Computed values

| formula | symmetry | functional | result |
|---|---|---|---|
| La2Pd3Ge | Fmmm | r2SCAN | field gradient Vzz (Ge) 3.85 ×10²¹ V/m²; field gradient's asymmetry (Ge) 0.57; quadrupole coupling size (Ge) 18.3 MHz; highest NQR line (Ge) 2.96 MHz |
| Na5Y4Si4O16F | I-4 | r2SCAN | field gradient Vzz (Y) -6.08 ×10²¹ V/m²; field gradient's asymmetry (Y) 0.41; field gradient Vzz (Si) 1.22 ×10²¹ V/m²; field gradient's asymmetry (Si) 0.27; field gradient Vzz (F) -4.22 ×10²¹ V/m²; field gradient's asymmetry (F) 0.00 |